Calculated properties

PtSi5C5Sn (P3m1), under uniaxial strain of +1.6% in the [1-100] direction
functional: PET-OMat-S (machine-learned potential)
average volume per atom: 12.7 Å3/atom

ordered MoS1.75Se0.25 (Cm)
functional: DFT-LDA
calculated energy gap: 0.80 eV

B3PSb2 (P3m1), under biaxial strain of -1% in the (0001) plane
functional: r²SCAN
average volume per atom: 15.6 Å3/atom

GaB3N2As2 (R3m)
functional: GGA-PBEsol
average volume per atom: 11.2 Å3/atom

orthorhombic barium fluoride
functional: GGA-PBE
electron band mass: 0.46 m₀

Li6CuGa (P-6m2)
functional: DFT-LDA
remark: without LO-TO splitting
maximum zone-center phonon frequency (no LO-TO splitting): 469 cm⁻¹

half-Heusler MgCuBi (F-43m)
functional: SevenNet-0 (machine-learned potential)
lowest optical-branch frequency at the BZ center (negative for an imaginary mode): 116.8 cm⁻¹

LiOH (Cmcm)
functional: PBE+D3(BJ)
calculated energy gap: 3.79 eV

Ru5Ni3Ag2 (Cmmm)
functional: PET-OMat-S (machine-learned potential)
remark: without LO-TO splitting
maximum zone-center phonon frequency (no LO-TO splitting): 238 cm⁻¹

LiC (Immm)
functional: GGA-PBE
lowest optical-branch frequency at the BZ center (negative for an imaginary mode): 287.1 cm⁻¹
one-third of the trace of the high-frequency dielectric tensor: 3.309
orientationally averaged refractive index in the long-wavelength limit: 1.819

In2PSb (P-4m2)
functional: PBE+D3
remark: doubtful
isotropic shear modulus μ (Hill approximation): 23.22 GPa
isotropic Young's modulus in the Voigt–Reuss–Hill (VRH) scheme: 60.38 GPa
elastic stiffness c11: 84.79 GPa
elastic stiffness c12: 26.92 GPa
elastic stiffness c13: 39.40 GPa
elastic stiffness c33: 72.22 GPa

AgBiO2 (Pmc21), +2% biaxial strain in the (001) plane
functional: HSE06@PBE
calculated direct band gap: 1.770 eV